DFT results

| Formula | System | Functional | Remark | Result |
|---|---|---|---|---|
| 4H-SiC(000-1) with each top C singly capped by H, 6.1 H per nm² of which are replaced by Br | removal of one surface atom as SiBr4(g), 0.98 nm² cell | r2SCAN+rVV10 | not checked against measurements; an upper bound; on the hexagonally stacked one of this polytype's two terraces | energy cost of removal at the easiest site found, with any ligands abstracted from the surface 4.05 eV |
| bare hexagonal La2O3(0001) | surface O atom (bonded to 4 La; 0.9 Å below the adsorbate-free surface's top heavy atom) beside reacted SiMe3Cl (split into C3H9Si (on O) and Cl (on La)), coverage 0.83 per nm² | r2SCAN on r2SCAN+rVV10 geometries | other products may be lower; a little less sure, as it converged slowly | Bader charge of O with the core hole (hole charge included) -0.84 e |
| silicon-rich hydrogenated amorphous silicon nitride (SiN:H) with 13% H (modelled as Si52N56H16) | reaction Si-H + H2 → Si-H + H2 of one molecule with one Si-H bond, at one 1.48 Å bond picked as typical, with the attacked Si bonded to 1 H and 3 N, and the leaving H to 1 Si | r2SCAN+rVV10 | not checked against measurements; the glass is a bond-switching model | reactant complex energy with respect to the isolated molecule and the empty glass -0.10 eV |
| uncovered monoclinic HfO2 (001) | etch step SOCl2(g) → Cl (on 2 Hf) + SOCl (on 2 Hf and 1 O), with the surface's Hf-O parted (SOCl2 breaking its S-Cl bond), 1.06 nm² cell | RPBE//r2SCAN+rVV10 | not checked against measurements; the surface is metastable, as it has a lower form | pre-reaction adsorption energy, negative for a bound state -0.05 eV; reaction energy referenced to the separated reactants -1.28 eV |